Simulation summary

With DFT-HSE06, we obtain for a defect pair of substitutional F on the O site and substitutional Si on the Zr site in monoclinic zirconium dioxide (charge 0, spin 1/2, on the O site with 4 Zr at a mean 2.21 Å, about C1 symmetry, nucleus: Zr with 7 O at 2.05 to 2.28 Å, 3.43 Å from the atom with the most spin) (remark: this charge is never the stable one; the isotropic part is numerically unsure by about 3 MHz; the isotropic part lacks core polarization) a ⁹¹Zr principal hyperfine coupling constant of smallest magnitude of -6.38 MHz, a ⁹¹Zr principal hyperfine coupling constant of intermediate magnitude of -6.92 MHz and an A(⁹¹Zr) principal value (largest in magnitude) of -10.2 MHz.